Computed values

## bare (100) face of Si0.5Ge0.5 reconstructed into a p(2×2) pattern of tilted dimers, one impact of a neutral 5 eV H atom, impacting along the normal, in-plane distances 0.80 Å from the uppermost Ge and 1.81 Å from an Ge 1.5 Å below the top, at 0 K
r2SCAN molecular dynamics results
remark: not checked against measurements; one trajectory, not a mean
angle of reflection θr of H relative to the normal: 67 degrees
angle between the incident and final velocities of the scattered H: 113 degrees

## reaction Co(Me-amd)2* → Co(Me-amd)* + Me-amd* on Si-terminated CoSi2(111) precovered with 16.1 Si per nm², 1.49 nm² cell, Me-amd: N,N'-dimethylacetamidinate
rev-vdW-DF2 results
remark: this method missed its lab check on clean surfaces' barriers; the saddle has no imaginary mode on a rigid slab
reaction barrier measured from the adsorbed reactant: 0.76 eV
ETS − E(gas-phase reactant): -3.15 eV

## zinc-blende InP [F-43m], Si on P's site, charge 0, spin 1/2, about Cs symmetry, nucleus: P with 4 In at 2.55 to 2.57 Å, 4.16 Å from the atom with the most spin
hybrid DFT (HSE06) results
remark: sensitive to the k-mesh; the isotropic part lacks core polarization
A_iso(³¹P): 9.32 MHz
axial hyperfine parameter b of phosphorus-31 (with A∥ = a + 2b): 10.7 MHz

## H_fcc/Ru(0001) at θ_H = 1, C atom (bonded to 3 H and N; one of 3 alike) of intact adsorbed AlH3(NMe3), 0.99 nm⁻² coverage
r2SCAN+rVV10 results
shortest C–H bond: 1.09 Å
d_max(C–H): 1.10 Å
C-N bond distance: 1.48 Å
z − z(top heavy atom of the adsorbate-free surface): 4.7 Å

## SiH3N(CH3)2 adsorbed on Si-terminated PtSi(011) (axes b < a < c) precovered with 3.8 CH2CHCH2 per nm², 1.58 nm² cell
optB88-vdW//rev-vdW-DF2 results
remark: the same calculation in rev-vdW-DF2 missed its lab check on clean surfaces; it binds differently on the clean surface
change in adsorption energy relative to the clean surface (positive = weaker binding): 0.82 eV

## PdSi [Pnma], unsupported 0.69-nm-thick nanosheet with (010) faces, made, 4-layer slab at 300 K, current in the [001] direction
RPBE on rescaled r2SCAN geometries results
remark: not checked against measurements
ballistic conductance per unit width at E − EF = -0.2 eV: 3.08 G₀/nm
ballistic conductance per unit width at E − EF = -0.1 eV: 3.36 G₀/nm
ballistic conductance per unit width at E − EF = +0.1 eV: 3.32 G₀/nm
ballistic conductance per unit width at E − EF = +0.2 eV: 3.63 G₀/nm

## the gas-phase reaction TiCpCl3 → TiCpCl2 + Cl
a collision-limit estimate on r2SCAN-D4//PBE0-D3(BJ) results
remark: not checked against measurements
log10 of an upper bound on the high-pressure rate constant in s⁻¹ at 200 °C: -24.3
log10 of an upper bound on the high-pressure rate constant in s⁻¹ at 300 °C: -17.1
log10 of an upper bound on the high-pressure rate constant in s⁻¹ at 400 °C: -12.1

## reaction Si2H6* → 2 SiH3* on Ru/Si-terminated CsCl-type RuSi(110) precovered with 3.1 PF3 per nm², periodic surface cell of 0.97 square nanometres
r2SCAN+rVV10//rev-vdW-DF2 results
remark: the same calculation in rev-vdW-DF2 missed its lab check on clean surfaces' barriers; the barrier may be too low, as DFT didn't follow the whole path
reverse barrier referenced to the products adsorbed separately: 1.23 eV
ETS − E(gas-phase reactant): -1.48 eV
ΔΔE_TS (covered − clean, each vs. gas phase): 0.59 eV

## AlP (F-43m) with Si on 6.25% of the Al sites (1.5×10²¹ cm⁻³), periodic array of neutral dopants, at the undoped r2SCAN lattice, no spin-orbit coupling
LAK on r2SCAN geometries results
remark: not checked against measurements
free-electron count per dopant: 1

## SiC [P63mc], chlorine on the carbon sublattice at a threading edge dislocation with b = 1/3⟨11-20⟩, polytype 4H, 1/3⟨11-20⟩(1-100) slip system, ξ = [0001], minimum-energy core among those found, linear defect density of 1 per 10.1 Å
HSE06 on r2SCAN geometries results
remark: the same calculation in r2SCAN missed its lab check in Si; may not be converged with the cell's size; a better reconstructed core would probably bind less
defect–dislocation binding energy at midgap EF, q = +1 at the core and q = +3 in the bulk, positive for attraction: 5.92 eV
segregation energy to the dislocation for charge state +2, sign chosen so that positive means attraction: 5.62 eV
segregation energy to the dislocation for charge state +1, sign chosen so that positive means attraction: 6.88 eV

## amorphous oxide of In and Ga in the atomic ratio 2:1, O atom (bonded to 3 In and 1 Ga; 3.71 Å from the defect) at interstitial H (charge -1; as a hydroxyl; nearest metals In at 2.8 Å, In at 2.8 Å, In at 3.0 Å, In at 3.0 Å and In at 3.2 Å)
HSE06 on r2SCAN geometries results
remark: such values missed their lab check; a learned potential made the glass; metals trap two of the electrons, and in HSE06 such forms are almost never as stable as charge +1; includes a lasting rearrangement of the glass
C_Q(¹⁷O): 1.52 MHz

## Si2H6 on Br-precovered Mo(110) (3.6 Br/nm²), periodic surface cell of 1.12 square nanometres
rev-vdW-DF2 results
remark: this method missed its lab check on clean surfaces; an adsorbate has partly split; it may split as it lands
adsorption energy E_ads (negative = bound): -3.82 eV